According to PBEsol ΔSCF on r2SCAN+rVV10 geometries, a C atom (in C11H24HfN3; bonded to H, 2 C and Hf; one of 5 alike) of reacted HfCp(NMe2)3 (turned into C11H24HfN3 (with H from the slab, on O)) on β-Si3N4(0001) with 6.0 OH and 6.0 NH per nm² (coverage 0.67 per nm²) (remark: not checked against measurements; the surface is metastable, as it has a lower form; other products may be lower) has a C 1s core-level shift (CLS) referenced to the C atom with H, 2 C and Hf neighbors in an isolated HfCp(NMe2)3 molecule of -0.28 eV.
According to PBEsol ΔSCF on r2SCAN+rVV10 geometries, a C atom (bonded to 2 H, C and Zn; one of 2 alike) of intact adsorbed ZnEt2 on amorphous InGaZnO4 bearing 6.9 OH groups per square nanometer (coverage 0.43 per nm²) (remark: not checked against measurements; one small patch, and a learned potential made the glass; the surface is metastable, as it has a lower form) has a C 1s CLS relative to C bonded to 2 H, C and Zn in gas-phase DEZ of -1.32 eV.
According to r2SCAN ΔSCF on r2SCAN+rVV10 geometries, a C atom (in C2H5; bonded to 2 H and C, and to Ga of the surface) of reacted AlEt3 (split into C4H10Al (on Ga and O) and C2H5 (on Ga)) on bare β-Ga2O3(010) (coverage 0.73 per nm²) (remark: not checked against measurements; the surface is metastable, as it has a lower form; other products may be lower) has a C 1s binding energy shift relative to C bonded to 2 H, C and Al in gas-phase triethylaluminum of 0.03 eV, an initial-state C 1s binding-energy shift with respect to C bonded to 2 H, C and Al in the gas-phase AlEt3 molecule of 1.35 eV and a ΔE_FS, final-state C 1s shift relative to C with 2 H, C and Al neighbours in free triethylaluminium of -1.32 eV.
At the r2SCAN ΔSCF on r2SCAN+rVV10 geometries level, a C atom (bonded to 3 H and C) of intact adsorbed BuSH on hydroxylated monoclinic ZrO2(-111), with 4.5 bridging OH per nm² (coverage 0.75 per nm²) (remark: not checked against measurements; at best metastable, as a reacted form is lower; a bond of the surface opens) shows a core-level C 1s binding-energy shift (relative to C bonded to 3 H and C in gaseous BuSH) of -1.12 eV, an initial-state part of the C 1s shift (relative to C bonded to 3 H and C in gaseous BuSH) of -0.05 eV and a final-state (screening) part of the C 1s shift (relative to C bonded to 3 H and C in gaseous BuSH) of -1.07 eV.